First-principles data

| Compound | Symmetry | Case | Method | Remark | Result |
|---|---|---|---|---|---|
| NiAl | Pm-3m | (110) cleavage with Cu replacing Ni atoms at the fracture plane, Cu coverage 2.16 nm⁻², i.e. 1 per 4 surface primitive cells, neutral supercell, 2.02 Å interplanar spacing at the cut, both fracture faces terminated by Ni and Al | r2SCAN meta-GGA | - | cohesive stress at a rigid separation of 2.2 Å 3.41 GPa |
| H-terminated 4H-SiC(000-1) (one H per top C) with 12.2 H per nm² replaced by Br | - | in-plane supercell area: 0.98 nm2 | rev-vdW-DF2//r2SCAN+rVV10 | a rebuilt layer, which a real surface needn't reach; on the hexagonally stacked one of this polytype's two terraces; r2SCAN+rVV10 missed its lab check on level shifts | vacuum-level shift ΔE_vac from the unmodified surface, with the slab-interior potential as reference 2.15 eV |
| adsorbed Si2H6 reacting with adsorbed Cl to give adsorbed SiH3SiH2 plus adsorbed HCl on the Si-terminated (111) surface of CoSi2 precovered with 9.0 Cl per nm² | - | periodic surface cell of 1.12 square nanometres | optB88-vdW//rev-vdW-DF2 | the same calculation in rev-vdW-DF2 missed its lab check on clean surfaces' barriers; the surface itself rearranges; the layer rearranges into a higher form than its reference, and a lower one may exist; an adsorbed state may be short-lived; the barrier may be too high, as the path starts above the reactants' lowest state; may include a further rebuilding of the surface | reverse activation barrier from the separately adsorbed products 1.46 eV |
| gaseous CoCp(vtms) | - | name: (cyclopentadienyl)(vinyltrimethylsilane)cobalt | ωB97M-V//ωB97X-D3(BJ) | - | weight of Co-centered 3d orbitals in the relaxed anion's excess-electron orbital 91 %; weight of C-centered 2p orbitals in the relaxed anion's excess-electron orbital 6 %; r_rms of the extra electron's orbital in the relaxed anion 1.0 angstrom |
| wurtzite AlN | P6_3mc | beryllium replacing aluminum adjacent to a nitrogen vacancy defect, ground-state structure at each charge state q | r2SCAN meta-GGA | not checked against measurements | relaxation volume ΔV_rel of the 0 charge state -4.8 Å3; slope of the defect formation energy versus biaxial strain in the (001) plane (tensile positive) for charge state 0 64 meV/%; rate of change of the formation energy with uniaxial-stress tensile strain along [100], q = 0, lowest value over orientations -1 meV/%; dE_f/dε for uniaxial stress ∥ [100] (ε > 0 in tension, q = 0, max. over orientations) 69 meV/% |
| polar orthorhombic HfO2(001) thin film (space group Pca2_1) with silicon-terminated WSi2(001) top and bottom electrodes shorted together | - | 8 cation planes thick, tetragonal WSi2 strained to fit the film, abrupt single-domain model, polarization counted from cubic fluorite, polarized from bottom to top, with one O moved from the film's outermost layer into the electrode at the bottom interface, one per 52 Å², neutral cell | PBEsol on r2SCAN+rVV10 geometries | the same calculation in r2SCAN+rVV10 missed its lab check | energy change on moving that oxygen atom into the electrode 3.61 eV |
| gas-phase silylation Ni(Me-amd)2 + Si2H6 → Ni(Me-amd)(SiH3) + SiH3N(C(CH3)(NCH3))(CH3) | - | Me-amd: N,N'-dimethylacetamidinate | PW6B95-D3(BJ)//ωB97X-D3(BJ) | not checked against measurements; the saddle lies below the separated products; a far lower saddle may exist | activation enthalpy at 298 K relative to the separated reactants on the triplet surface 44.4 kJ/mol |
| In2O3 (Ia-3) with Hf on 1.56% of the In sites (4.8×10²⁰ cm⁻³) | - | periodic array of neutral dopants, site beside 6 O, at the undoped r2SCAN lattice, site symmetry 2, no spin-orbit coupling | LAK on r2SCAN geometries | not checked against measurements; another form is close in energy, and other methods may prefer it | rigid-band Fermi level above the CBM of the pristine host at the same electron density 0.813 eV; rigid-band DOS at E_F of the host at the same n-type carrier concentration 1.1e+21 per eV per cm³ |